Relaxed structures from a DFT study of Sc on Al's site at the threading mixed (a+c) dislocation in AlN (P63mc)

They can include metastable forms and reference structures, such as a clean host or a free molecule. Learned potentials proposed many of the starting structures, and made any amorphous part.

The defect in the dipole's cell (Al335N336Sc, charge -2), relaxed in r2SCAN:
672
Lattice="18.421 -18.8895 1.8583 18.7425 18.8895 -2.6399 0 0 9.9566" pbc="T T T"
N 16.737 11.707 -1.472
N 22.901 11.652 -1.533
Al 27.495 7.217 -1.384
N 19.842 11.698 -1.414
Al 25.941 9.842 -1.253
N 15.531 14.395 -1.266
N 21.591 14.376 -1.26
Al 13.487 9.967 -1.199
N 18.54 14.43 -1.207
Al 24.436 7.201 -1.071
Al 26.071 4.569 -1.036
Al 15.103 7.216 -1.018
Al 22.875 9.869 -0.99
Al 24.465 12.514 -1.004
Al 18.256 7.217 -0.891
Al 21.365 7.202 -0.91
Al 16.657 9.913 -0.945
Al 19.783 9.899 -0.887
Al 15.179 12.626 -0.909
N 20.415 17.106 -0.946
N 17.328 17.178 -0.913
Al 27.864 2.011 -0.785
Al 16.827 4.523 -0.809
Al 19.952 4.521 -0.777
Al 23.034 4.517 -0.846
Al 18.302 12.611 -0.781
Al 21.409 12.571 -0.808
Al 31.355 1.324 -0.708
Al 24.829 1.841 -0.692
Al 34.531 1.065 -0.593
Al 18.669 1.825 -0.59
Al 21.755 1.819 -0.618
Al 17.005 15.338 -0.532
Al 20.102 15.29 -0.545
Al 26.657 -0.822 -0.444
N 31.876 4.682 -0.245
Al 18.916 18.018 -0.244
Al 28.597 -3.515 -0.064
Al 9.441 0.453 -0.074
Al 33.42 3.731 -0.06
N 7.093 4.405 -0.022
Al 6.558 0.775 0.06
Al 3.505 0.868 0.076
Al 13.174 -3.684 0.243
N 8.826 7.079 0.275
Al 30.3 -6.139 0.371
Al 5.43 3.533 0.389
N 29.033 4.584 0.388
N 10.39 9.884 0.392
N 10.373 4.261 0.467
N 27.455 7.224 0.496
N 8.726 -4.677 0.649
Al 8.62 3.431 0.595
N 11.961 7.108 0.623
N 25.905 9.867 0.632
Al 11.765 -6.382 0.725
Sc 32.12 -3.446 0.655
Al 7.189 6.2 0.685
N 13.514 9.943 0.722
N 7.177 -7.288 0.808
Al 30.609 3.743 0.824
N 26.061 4.548 0.846
N 24.419 7.203 0.817
N 13.672 4.411 0.949
Al 29.037 6.353 0.923
N 15.122 7.197 0.895
N 22.854 9.884 0.902
N 24.419 12.553 0.884
Al 10.256 -9.033 0.999
Al 10.277 -3.885 1.019
N 32.701 -1.367 0.975
N 23.041 4.506 1.047
Al 10.361 6.124 1.019
N 18.266 7.213 1.014
N 21.364 7.201 0.986
N 16.663 9.932 0.965
N 19.779 9.908 1.013
N 15.149 12.674 1
N 27.9 1.935 1.102
N 16.847 4.5 1.099
N 19.967 4.509 1.123
Al 27.478 8.983 1.061
N 18.287 12.628 1.124
N 21.378 12.597 1.089
Al 8.746 -6.426 1.22
N 5.838 -4.584 1.182
N 31.321 1.566 1.181
N 24.846 1.82 1.206
Al 11.931 8.979 1.152
N 29.587 -0.561 1.312
N 34.511 1.099 1.312
N 12.495 1.611 1.321
N 15.596 1.766 1.305
N 18.688 1.806 1.311
N 21.772 1.805 1.282
Al 25.989 6.332 1.324
Al 13.5 11.802 1.307
Al 27.64 3.729 1.408
Al 13.551 6.266 1.397
Al 15.064 9.04 1.44
Al 24.409 8.976 1.384
N 20.039 15.328 1.352
N 16.927 15.377 1.364
N 7.802 -1.977 1.507
N 20.503 -0.903 1.512
N 23.582 -0.9 1.482
N 26.653 -0.846 1.451
Al 12.153 3.444 1.528
Al 22.927 6.303 1.547
N 4.742 -1.839 1.62
N 11.314 -1.337 1.633
N 14.341 -0.994 1.633
N 17.423 -0.914 1.559
Al 24.615 3.626 1.636
Al 16.706 6.325 1.586
Al 19.833 6.317 1.631
Al 18.212 9.025 1.583
Al 21.327 8.992 1.56
Al 22.909 11.649 1.555
Al 16.676 11.751 1.615
N 22.327 -14.39 1.714
N 19.22 -14.325 1.741
Al 7.393 -3.757 1.744
N 19.221 -3.61 1.74
N 22.307 -3.616 1.7
N 25.423 -3.596 1.728
Al 34.289 -0.747 1.692
Al 15.314 3.59 1.706
Al 21.543 3.613 1.743
Al 19.82 11.696 1.663
Al 15.199 14.522 1.731
N 18.868 18.063 1.652
N 28.609 -3.494 1.84
Al 31.333 -0.505 1.809
N 9.413 0.483 1.789
Al 26.445 0.975 1.85
Al 18.442 3.62 1.765
N 33.391 3.82 1.813
Al 21.55 14.358 1.823
N 16.165 -14.251 1.912
N 20.93 -11.685 1.872
N 24.072 -11.745 1.916
N 22.536 -9.025 1.915
N 20.92 -6.316 1.858
N 24.039 -6.329 1.871
N 16.161 -3.631 1.863
N 6.565 0.813 1.95
Al 23.355 0.914 1.914
Al 29.504 1.3 1.877
Al 18.446 14.406 1.856
Al 18.854 -17.962 1.97
N 17.836 -11.637 1.987
N 19.422 -8.989 1.957
N 25.676 -9.044 2.015
N 17.831 -6.305 1.96
N 27.187 -6.284 2.009
Al 4.411 -3.648 2
Al 14.12 0.838 2.004
N 3.52 0.897 1.975
Al 17.186 0.903 1.981
Al 20.268 0.909 1.958
Al 33.015 2.044 2.045
N 16.338 -8.976 2.144
N 13.148 -3.76 2.109
Al 25.178 -1.774 2.141
Al 28.285 -1.672 2.109
Al 20.366 17.079 2.124
Al 20.736 -15.294 2.225
N 14.772 -6.341 2.195
Al 19.003 -1.799 2.195
Al 22.084 -1.801 2.154
Al 11.172 0.523 2.174
Al 17.281 17.135 2.155
Al 17.677 -15.234 2.321
N 14.768 -11.602 2.278
N 30.401 -6.178 2.293
Al 15.936 -1.821 2.279
Al 9.482 -1.48 2.336
Al 6.349 -1.022 2.289
N 5.451 3.565 2.296
Al 22.47 -12.62 2.421
Al 17.727 -4.504 2.448
Al 20.791 -4.507 2.356
Al 23.9 -4.503 2.351
Al 27.071 -4.43 2.443
Al 12.892 -1.97 2.399
Al 3.254 -0.925 2.354
Al 19.374 -12.575 2.462
Al 20.976 -9.903 2.506
Al 24.094 -9.936 2.532
N 13.263 -8.976 2.47
Al 19.394 -7.198 2.518
Al 22.491 -7.215 2.469
Al 25.63 -7.206 2.547
N 8.634 3.432 2.486
Al 17.896 -9.876 2.629
N 11.714 -6.349 2.604
Al 8.191 1.593 2.649
N 30.437 3.752 2.605
N 7.209 6.207 2.593
Al 16.318 -12.527 2.668
N 11.726 -11.606 2.703
Al 27.237 -9.958 2.708
Al 16.338 -7.202 2.7
Al 14.712 -4.553 2.659
Al 5.111 1.738 2.663
Al 2.03 1.802 2.676
Al 28.794 -7.127 2.768
N 10.149 -3.669 2.788
N 28.957 6.357 2.806
N 8.819 8.889 2.763
Al 14.837 -9.856 2.902
N 10.205 -9.006 2.879
Al 31.967 4.641 2.876
N 10.414 6.113 2.942
N 27.424 8.971 2.946
Al 13.294 -7.215 3.027
Al 30.371 -4.346 2.965
N 32.116 -3.406 2.998
Al 7.092 4.367 3.041
Al 13.294 -12.496 3.081
N 8.691 -6.371 3.099
Al 11.705 -4.563 3.118
N 11.968 8.946 3.07
N 25.929 6.307 3.211
N 13.529 11.803 3.223
Al 11.787 -9.868 3.294
N 27.529 3.669 3.275
N 13.584 6.241 3.308
Al 8.792 7.068 3.336
N 24.371 8.962 3.273
N 12.139 3.447 3.421
N 22.885 6.281 3.442
N 15.089 9.029 3.35
N 22.897 11.654 3.445
Al 10.263 -7.261 3.47
N 24.546 3.591 3.529
Al 29.102 4.61 3.505
N 16.705 6.307 3.491
N 19.81 6.3 3.531
N 18.213 9.024 3.486
N 21.311 8.985 3.457
Al 10.347 9.865 3.461
N 16.697 11.777 3.522
N 7.292 -3.671 3.609
N 34.216 -0.761 3.575
N 15.295 3.564 3.612
N 21.494 3.584 3.642
Al 10.414 4.294 3.551
Al 27.491 7.222 3.595
N 19.831 11.706 3.564
N 31.307 -0.524 3.67
N 18.409 3.594 3.669
Al 11.945 7.129 3.686
Al 25.939 9.844 3.725
N 21.579 14.378 3.716
N 15.323 14.613 3.717
Al 8.841 -4.635 3.768
N 23.299 0.88 3.815
N 26.393 0.942 3.751
N 29.479 1.264 3.757
Al 13.487 9.974 3.789
N 18.505 14.436 3.755
N 18.862 -17.933 3.873
Al 7.222 -7.272 3.905
N 4.34 -3.602 3.89
N 14.094 0.801 3.899
N 17.149 0.868 3.88
N 20.22 0.877 3.859
N 33.003 2.058 3.918
Al 26.068 4.569 3.943
Al 24.434 7.202 3.908
N 25.117 -1.804 4.043
N 28.212 -1.711 4.013
N 11.153 0.55 4.049
Al 13.65 4.46 4.01
Al 15.103 7.222 3.96
Al 22.873 9.87 3.988
Al 16.639 9.952 4.027
Al 24.463 12.515 3.974
N 20.409 17.111 4.025
N 20.75 -15.268 4.128
N 18.955 -1.832 4.093
N 22.031 -1.832 4.055
Al 32.593 -1.739 4.068
Al 23.032 4.518 4.132
Al 18.25 7.228 4.086
Al 21.362 7.205 4.068
Al 19.779 9.905 4.09
Al 15.119 12.757 4.052
N 17.337 17.198 4.054
N 17.677 -15.203 4.215
N 15.892 -1.861 4.175
N 9.425 -1.378 4.236
N 6.293 -0.967 4.191
Al 27.867 2.008 4.191
Al 16.826 4.526 4.169
Al 19.95 4.525 4.2
Al 18.295 12.624 4.202
Al 21.406 12.573 4.17
N 22.477 -12.602 4.323
Al 5.841 -4.606 4.28
N 17.676 -4.533 4.341
N 20.742 -4.532 4.254
N 23.833 -4.533 4.253
N 26.926 -4.48 4.34
N 12.873 -2.026 4.277
N 3.2 -0.877 4.253
Al 34.464 0.989 4.347
Al 31.356 1.265 4.289
Al 24.826 1.843 4.286
N 19.371 -12.555 4.357
N 20.963 -9.898 4.404
N 24.092 -9.941 4.438
N 19.361 -7.209 4.413
N 22.465 -7.23 4.371
Al 29.559 -0.545 4.425
Al 12.497 1.682 4.392
Al 15.581 1.8 4.379
Al 18.668 1.826 4.388
Al 21.752 1.821 4.36
Al 20.091 15.294 4.424
Al 16.992 15.369 4.411
N 17.872 -9.867 4.52
N 25.607 -7.237 4.455
N 14.647 -4.588 4.542
Al 26.631 -0.823 4.533
N 8.141 1.655 4.54
Al 17.378 -17.012 4.608
N 16.304 -12.498 4.553
N 16.292 -7.213 4.588
Al 7.744 -2.049 4.606
Al 17.408 -0.889 4.637
Al 20.484 -0.886 4.59
Al 23.56 -0.881 4.561
N 1.987 1.845 4.576
N 5.072 1.785 4.562
N 28.751 -7.252 4.672
N 29.89 -4.57 4.653
Al 4.7 -1.87 4.697
Al 11.283 -1.215 4.728
Al 14.329 -0.949 4.709
N 31.892 4.682 4.74
Al 18.923 18.024 4.741
Al 19.25 -14.365 4.826
Al 22.342 -14.421 4.788
N 14.8 -9.852 4.787
Al 19.207 -3.593 4.82
Al 22.279 -3.601 4.776
Al 25.361 -3.578 4.801
N 13.235 -7.239 4.911
Al 20.914 -6.305 4.935
Al 24.021 -6.314 4.942
Al 16.16 -3.605 4.949
Al 28.465 -3.531 4.933
Al 9.439 0.453 4.905
Al 33.421 3.701 4.916
Al 16.217 -14.297 5.006
N 13.257 -12.476 4.957
Al 24.066 -11.757 4.985
Al 20.943 -11.7 4.951
Al 19.434 -8.989 5.039
Al 22.532 -9.022 4.99
Al 17.838 -6.293 5.044
N 11.62 -4.641 4.986
Al 6.552 0.775 5.038
N 7.09 4.402 4.956
Al 17.871 -11.654 5.075
Al 25.658 -9.043 5.081
Al 27.162 -6.268 5.06
Al 3.493 0.866 5.054
N 11.738 -9.88 5.175
Al 16.367 -8.974 5.233
Al 13.173 -3.684 5.221
N 10.204 -7.288 5.349
Al 14.793 -6.322 5.289
N 8.821 7.069 5.254
Al 14.827 -11.62 5.371
Al 30.259 -6.197 5.393
Al 5.426 3.531 5.367
N 10.374 4.259 5.446
N 29.023 4.597 5.364
N 10.37 9.854 5.377
N 27.454 7.227 5.476
Al 13.308 -8.99 5.565
N 8.724 -4.677 5.628
Al 8.618 3.43 5.573
N 11.962 7.106 5.603
N 25.905 9.867 5.61
Al 11.765 -6.381 5.704
Al 7.185 6.195 5.664
N 13.519 9.952 5.705
Al 11.785 -11.631 5.802
N 7.175 -7.286 5.786
Al 30.602 3.768 5.775
N 26.059 4.549 5.824
N 24.418 7.203 5.795
N 13.673 4.41 5.928
Al 29.036 6.361 5.905
N 15.122 7.198 5.873
N 16.663 9.933 5.933
N 22.856 9.882 5.88
N 24.423 12.551 5.861
Al 10.254 -9.032 5.977
Al 10.276 -3.885 5.996
N 32.685 -1.528 6.004
N 23.04 4.506 6.025
Al 10.361 6.122 5.997
N 18.265 7.213 5.99
N 21.364 7.2 5.964
Al 27.478 8.985 6.04
N 19.782 9.905 5.99
N 15.176 12.734 5.966
N 27.904 1.94 6.077
N 16.847 4.5 6.077
N 19.967 4.509 6.101
Al 11.932 8.98 6.127
N 18.305 12.632 6.109
N 21.387 12.595 6.067
Al 8.745 -6.426 6.199
N 5.833 -4.583 6.161
N 34.488 1.099 6.245
N 31.344 1.503 6.172
N 24.844 1.821 6.184
N 29.548 -0.555 6.301
N 12.495 1.611 6.3
N 15.596 1.766 6.283
N 18.687 1.806 6.29
N 21.77 1.805 6.26
Al 25.988 6.333 6.302
Al 13.497 11.833 6.267
N 20.098 15.333 6.323
N 17.105 15.409 6.31
N 26.633 -0.844 6.43
Al 27.638 3.732 6.386
Al 13.552 6.266 6.375
Al 15.065 9.042 6.416
Al 24.411 8.975 6.362
N 17.328 -16.983 6.499
N 7.8 -1.976 6.484
N 17.422 -0.914 6.538
N 20.499 -0.903 6.491
N 23.573 -0.899 6.461
Al 12.153 3.444 6.506
Al 22.927 6.303 6.525
Al 21.33 8.989 6.538
Al 22.915 11.645 6.533
N 4.739 -1.838 6.597
N 11.313 -1.336 6.611
N 14.34 -0.994 6.611
Al 34.301 -0.738 6.626
Al 24.614 3.627 6.615
Al 16.706 6.326 6.564
Al 19.833 6.317 6.608
Al 18.213 9.023 6.557
Al 16.687 11.74 6.575
Al 19.832 11.688 6.643
N 18.921 18.077 6.638
N 22.321 -14.394 6.692
N 19.21 -14.335 6.72
Al 7.391 -3.757 6.721
N 19.216 -3.61 6.719
N 22.292 -3.617 6.679
N 25.379 -3.599 6.709
Al 32.326 -3.298 6.668
Al 31.312 -0.529 6.741
Al 15.314 3.59 6.684
Al 18.442 3.62 6.744
Al 21.542 3.613 6.721
N 20.915 -6.318 6.836
N 24.026 -6.332 6.849
N 16.159 -3.631 6.841
N 28.46 -3.493 6.826
N 9.413 0.484 6.768
Al 26.445 0.978 6.826
N 33.395 3.805 6.791
Al 18.543 14.407 6.845
Al 21.585 14.354 6.802
Al 15.541 14.501 6.824
Al 18.831 -17.976 6.949
N 16.159 -14.263 6.889
N 24.068 -11.75 6.894
N 20.927 -11.689 6.851
N 19.42 -8.991 6.936
N 22.531 -9.028 6.893
N 17.829 -6.305 6.938
N 6.563 0.814 6.927
Al 20.267 0.91 6.937
Al 23.354 0.914 6.893
Al 29.511 1.306 6.862
N 17.834 -11.641 6.966
N 25.669 -9.054 6.992
N 27.16 -6.296 6.979
Al 4.406 -3.647 6.975
Al 14.12 0.838 6.982
N 3.517 0.898 6.952
Al 17.186 0.903 6.959
Al 33.02 2.027 7.034
N 16.338 -8.976 7.122
N 13.148 -3.76 7.087
Al 22.079 -1.801 7.134
Al 25.167 -1.775 7.122
Al 28.259 -1.669 7.098
Al 20.401 17.079 7.107
Al 17.342 17.158 7.134
Al 20.729 -15.299 7.203
N 14.772 -6.341 7.173
Al 19 -1.799 7.174
Al 11.172 0.523 7.152
Al 17.664 -15.256 7.294
N 14.771 -11.602 7.255
N 30.308 -6.269 7.299
Al 20.783 -4.508 7.336
Al 23.876 -4.508 7.334
Al 15.935 -1.821 7.257
Al 9.482 -1.48 7.313
Al 6.349 -1.021 7.266
Al 3.253 -0.924 7.331
N 5.45 3.567 7.274
Al 19.37 -12.581 7.44
Al 22.466 -12.624 7.399
N 13.265 -8.977 7.449
Al 22.483 -7.219 7.446
Al 17.724 -4.504 7.427
Al 26.998 -4.449 7.428
Al 12.892 -1.97 7.377
Al 20.973 -9.906 7.484
Al 24.089 -9.942 7.509
Al 19.391 -7.201 7.497
Al 25.614 -7.216 7.517
N 8.633 3.433 7.464
Al 16.317 -12.536 7.645
Al 17.895 -9.879 7.607
N 11.715 -6.349 7.582
Al 14.712 -4.553 7.638
Al 30.194 -4.331 7.572
Al 8.191 1.594 7.628
Al 5.111 1.739 7.641
N 30.443 3.727 7.558
N 7.21 6.211 7.573
N 11.729 -11.607 7.681
Al 27.223 -9.975 7.689
Al 16.338 -7.203 7.679
Al 28.746 -7.176 7.749
Al 2.029 1.804 7.654
N 10.152 -3.669 7.765
Al 31.968 4.628 7.845
N 28.963 6.348 7.787
Al 14.839 -9.857 7.881
N 10.207 -9.006 7.857
N 10.413 6.116 7.92
N 27.427 8.968 7.925
Al 13.294 -7.216 8.005
Al 7.093 4.369 8.02
N 11.967 8.952 8.044
Al 13.3 -12.494 8.06
N 8.694 -6.372 8.077
Al 11.707 -4.563 8.096
N 25.93 6.307 8.189
N 13.55 11.797 8.184
Al 11.788 -9.869 8.271
N 27.532 3.671 8.252
N 13.581 6.241 8.286
Al 8.796 7.076 8.317
N 15.092 9.02 8.329
N 24.373 8.961 8.252
Al 10.265 -7.262 8.448
N 12.138 3.447 8.399
N 22.887 6.28 8.42
N 21.315 8.982 8.435
Al 10.358 9.89 8.441
N 32.7 -3.109 8.541
N 34.39 -0.601 8.508
N 24.548 3.59 8.508
Al 10.414 4.296 8.529
Al 29.116 4.595 8.484
N 16.706 6.303 8.47
N 19.814 6.294 8.509
N 18.226 9.004 8.462
N 7.3 -3.672 8.586
N 31.354 -0.444 8.593
N 15.294 3.563 8.591
N 18.41 3.592 8.648
N 21.496 3.581 8.621
Al 8.847 -4.636 8.744
N 26.397 0.941 8.728
N 29.478 1.283 8.741
Al 11.943 7.132 8.662
N 20.223 0.876 8.838
N 23.304 0.878 8.794
N 18.856 -17.93 8.851
Al 7.226 -7.273 8.883
N 4.362 -3.602 8.866
N 14.094 0.8 8.877
N 17.151 0.868 8.858
N 33.033 2.082 8.919
N 22.041 -1.833 9.035
N 25.14 -1.806 9.025
N 28.255 -1.696 8.999
N 11.155 0.55 9.027
Al 13.649 4.46 8.988
N 20.749 -15.267 9.105
N 18.959 -1.833 9.072
Al 32.823 -1.378 9.073
N 17.674 -15.206 9.186
N 20.752 -4.531 9.234
N 23.863 -4.53 9.239
N 15.894 -1.861 9.153
N 9.429 -1.379 9.214
N 6.302 -0.966 9.168
N 3.222 -0.874 9.23
N 19.37 -12.556 9.335
N 22.477 -12.601 9.301
N 22.468 -7.228 9.349
Al 5.854 -4.608 9.258
N 17.68 -4.533 9.32
N 27.014 -4.477 9.34
N 12.874 -2.026 9.255
N 20.963 -9.898 9.383
N 24.093 -9.939 9.416
N 19.362 -7.209 9.392
N 25.613 -7.232 9.432
Al 29.607 -0.524 9.382
Al 12.498 1.682 9.37
Al 15.582 1.799 9.358
N 16.303 -12.502 9.53
N 17.872 -9.868 9.498
N 14.648 -4.589 9.521
Al 23.574 -0.884 9.54
N 8.145 1.657 9.518
N 5.08 1.787 9.54
Al 17.365 -17.017 9.574
N 27.245 -9.986 9.605
N 16.293 -7.214 9.567
N 30.218 -4.382 9.562
Al 7.75 -2.05 9.584
Al 17.411 -0.89 9.616
Al 20.49 -0.887 9.569
N 2.004 1.853 9.553
N 28.768 -7.195 9.667
Al 4.715 -1.871 9.675
Al 11.285 -1.215 9.706
Al 14.33 -0.95 9.687
Al 19.246 -14.367 9.802
Al 22.342 -14.42 9.767
N 14.8 -9.855 9.766
Al 19.212 -3.593 9.799
Al 22.295 -3.601 9.756
Al 25.408 -3.578 9.785
N 13.258 -12.484 9.936
Al 20.943 -11.7 9.929
N 13.236 -7.24 9.889
Al 20.916 -6.305 9.914
Al 24.025 -6.314 9.923
Al 16.162 -3.605 9.927
Al 16.216 -14.302 9.983
Al 24.066 -11.755 9.964
Al 19.434 -8.989 10.018
Al 22.532 -9.021 9.969
Al 17.839 -6.293 10.022
N 11.62 -4.641 9.963
Al 17.87 -11.656 10.052
Al 25.659 -9.039 10.062
Al 27.157 -6.266 10.058
N 11.739 -9.883 10.152
Al 16.367 -8.975 10.212
N 10.206 -7.289 10.327
Al 14.794 -6.323 10.268
Al 14.827 -11.624 10.35
Al 13.308 -8.991 10.543
Al 11.788 -11.635 10.782
N 17.367 -16.944 11.475
